Simulation summary

| formula | space group | system | functional | remark | result |
|---|---|---|---|---|---|
| (010) Ba2 H1 P1 Pd1 surface | P2$_1$/m, monoclinic | 6.6 Å slab | r²SCAN | - | theoretical bandgap energy 1.01 eV |
| (100) ordered Cd$_{0.6}$Zn$_{0.4}$Se$_{0.4}$Te$_{0.6}$ surface | Imm2, orthorhombic | 4.3 Å slab | PBEsol+D3(BJ) | - | theoretical bandgap energy 1.63 eV |
| MgYAuCu intermetallic | F$\bar{4}$3m, cubic | Ni$_{Au}$, on 1 of 8 sublattice sites | r²SCAN | - | substitutional energy 1.31 eV |
| Ge2 Mg1 O6 Sn1 | R3, rhombohedral | 2D sheet, layer number N = 1 | rVV10 | doubtful | electron affinity (EA) 2.71 eV |
| hafnium iron germanide (HfFe$_4$Ge$_2$) | P4$_2$/mnm, tetragonal | (100)-oriented surface, 6.9 Å slab | GGA-PBEsol | - | density of electronic states g(E) within roughly 0.2 eV on either side of the Fermi level 0.833 states/eV per atom; spin polarization near E$_F$ 6.19 %; maximum local spin moment 2.243 μ_B |
| AgPd5Al9 | R3 | - | HSE | - | formation enthalpy -0.78 eV/atom |
| Cd3 Mg3 S4 Te2 | P3m1, trigonal | Se$_{Te}$ (next to 1 Cd and 3 Mg), on 1 of 8 sublattice sites | GW (G0W0@r2SCAN) | - | theoretical largest energy gap near the Fermi level 0.980 eV; theoretical E$_{gap}$ (HOMO-LUMO) 0.980 eV |
| AlB2-type MgB2 | P6/mmm | (10-11) surface, 6.3 Å film | GGA-PBEsol | - | work function 3.77 eV |
| Zr$_6$PtPd intermetallic | I4/mmm, tetragonal | (100)-oriented surface, 4.7 Å slab | r²SCAN | - | work function 3.82 eV |
| Hf$_6$ZnSn$_2$ intermetallic | P$\bar{6}$2m, hexagonal | - | r²SCAN | - | unit-cell parameter a 7.673 Å; cell parameter along the c axis 3.744 Å; D$_{calc}$ 11.95 g/cm3; average nearest-neighbor distance ⟨d$_{NN}$⟩ 2.841 Å; minimum distance between any two atoms 2.663 Å |
| lanthanum gold arsenide (LaAu$_3$As$_2$) | P$\bar{1}$, triclinic | - | HSEsol | - | theoretical bandgap energy 0.00 eV |
| BaPdInSn2 | I4mm | (100) surface, 7.3 Å film | HISS | - | work function 3.75 eV |
| TaIr$_2$Cu intermetallic | I4/mmm, tetragonal | Ru$_{Ir}$, on 1 of 16 sublattice sites | r²SCAN | - | density of electronic states g(E) within roughly 0.4 eV on either side of the Fermi level 0.567 states/eV per atom |
| magnesium vanadium selenide (MgV$_2$Se$_4$) | C2/m, monoclinic | (010)-oriented surface, 5.1 Å slab | GGA-PBEsol | - | surface energy 0.61 J/m² |
| Bi2 O1 S2 | Cmme, orthorhombic | Si$_{S}$ (4-fold site), on 1 of 12 sublattice sites | rVV10 | doubtful: the moment doesn't fit the electron count, so bands are partly filled on this k-mesh | total spin moment m$_s$ of the cell 1.319 μ_B; maximum local spin moment 0.479 μ_B |
| MgHgZn2Se4 | Cm | - | vdW-DF-C09 | - | hole effective mass (harmonic mean over directions) 0.359 m0 |
| ordered In$_{0.4}$Al$_{0.6}$P | I$\bar{4}$m2, tetragonal | neutral In$_{Al}$ (site 2 of 2), 30-atom cell, μ$_i$ = μ$_i$(pure element) | HSE | doubtful: it includes the strain energy of another functional's geometry | defect formation energy 0.76 eV |
| HfRhNi$_2$ intermetallic | P4/mmm, tetragonal | Cu$_{Rh}$, on 1 of 8 sublattice sites | r²SCAN | - | unit-cell parameter a 3.758 Å; cell parameter along the c axis 3.799 Å; average distance from the impurity site to the 12 nearest atoms 2.651 Å; relative change in volume per atom -0.635 % |
| Se1 Te1 V3 | Cmcm, orthorhombic | - | r2SCAN+rVV10 | doubtful: it includes the strain energy of another functional's geometry | formation enthalpy -0.42 eV/atom |
| Ti3RhCo2Ir6 | P2/m | - | PET-OMat-S (machine-learned potential) | - | formation enthalpy -0.62 eV/atom |
| thallium rhenium bromide (Tl$_2$ReBr$_6$) | C2/m, monoclinic | 2D sheet, layer count 2 | r2SCAN+rVV10 | not the ground state | electron band mass 0.85 m0 |
| ordered SrPtSb$_{0.5}$As$_{1.5}$ | Amm2, orthorhombic | - | r²SCAN | - | mean interatomic distance between antimony and its 3 nearest neighbouring atoms 2.721 Å |
| BaSr2Ag3O6 | C2/m | - | HSEsol | - | V/N 14.9 Å^3/atom |
| Mg8Zn2S8TeSe | Cm | - | MACE-MPA-0 (machine-learned potential) | - | B$_0$ 53 GPa |